When AgZnGaTe3 in C2221, orthorhombic is calculated with HSE06, the formation enthalpy is -0.5 eV atom⁻¹. When Ag2HgO2(210) surface in P43212, tetragonal is calculated with r2SCAN, the surface energy γ is 0.5 J/m². When tetragonal barium molybdate is calculated with B3LYP, the net spin moment is 0.0 μB per atom. When Sc2S in Pnma is calculated with r2SCAN, the shear modulus is 57 GPa and the Young's modulus E is 140 GPa. When Bi2Ge3O9 in P63/m, hexagonal is calculated with perturbation theory (r²SCAN), the high-frequency dielectric constant ε∞ used in the AMSET calculation is 3.7. When GeNb2O6 in Cc, monoclinic is calculated with r²SCAN+rVV10, the shear modulus is 63 GPa and the Young's modulus E is 160 GPa. When CdGaSbTe in Pmn21, orthorhombic is calculated with r2SCAN, the density is 5.63 g/cm3, the energy above the lowest-energy combination of other phases is 31 meV per atom and the cohesive energy per atom is 2.55 eV atom⁻¹. We ran r2SCAN on dihafnium sulfide in P63/mmc, hexagonal and found that its bulk modulus is 140 GPa. We ran HSE06 on calcium tungsten oxide in I41/a, tetragonal and found that its calculated smallest direct gap is 5.69 eV and its calculated band-gap energy (incl. SOC) is 5.65 eV. When marcasite-type ruthenium diarsenide is calculated with DD-RSH-CAM with spin-orbit coupling, the calculated excess of the smallest direct bandgap over the fundamental bandgap at the DD-RSH-CAM level is 0.61 eV. We ran r2SCAN on Hf3ZrN4 in P63/mmc, hexagonal and found that its formation enthalpy is -1.9 eV atom⁻¹. We ran r²SCAN+rVV10 on Ba4BiAsO in I4mm, tetragonal and found that its formation enthalpy is -1.8 eV atom⁻¹.